First-principles data

W₂Se₃Te (space group P3m1, trigonal)
functional: r²SCAN+rVV10
crystallographic density D_x: 9.244 g cm⁻³
mean distance to the closest neighbouring atom: 2.570 Å
cell parameter a: 3.362 Å
cell length c: 13.44 Å
⟨d⟩ from the W site to its 6 NNs: 2.584 Å